| formula | space group | functional | heat of formation [eV per atom] |
|---|---|---|---|
| monoclinic Sn2ReZrS8 | C2/m, no. 12 | PET-MAD-S 1.6 (machine-learned potential) | -0.77 |
| rhombohedral Cd5Be3S8 | R3m, no. 160 | DFT (r2SCAN) | -0.84 |
| trigonal ordered W0.5Mo0.5S1.75Se0.25 | P3m1, no. 156 | r²SCAN+D3(BJ) | -0.99 |
| Cu3VS3Se | R3m | hybrid DFT (HSE06) | -0.70 |
| triclinic NbZnLaBaO6 | P1, no. 1 | DFT (r2SCAN) | -3.00 |
| rhombohedral ordered In0.4Ga0.2Al0.4N | R3m, no. 160 | DFT (PBEsol) | -0.60 |
| monoclinic Ga2InCd3Sb3S3 | Cm, no. 8 | optPBE-vdW | -0.41 |
| HfZrZn | P63/mmc | r²SCAN+rVV10 | -0.10 |
| NaAsS2 | R-3m | DFT (r2SCAN) | -0.61 |
| orthorhombic AuRb2I | Cmcm, no. 63 | hybrid DFT (HSE06) | -0.95 |
| monoclinic MoVGe4 | C2/m, no. 12 | DFT (r2SCAN) | -0.09 |
| monoclinic Bi2Al2Ga3Sb3 | C2, no. 5 | DFT (PBEsol) | -0.03 |
| LaSeO3Cl | P21/m | DFT (PBEsol) | -2.06 |
| PtTiCu2 | Cmmm | PET-OMat-S (machine-learned potential) | -0.20 |
| orthorhombic CuLi4AsBrCl | Imm2, no. 44 | r²SCAN+D3(BJ) | -1.08 |
| Al3B2P3As2 | R3m | DFT (LDA) | -0.20 |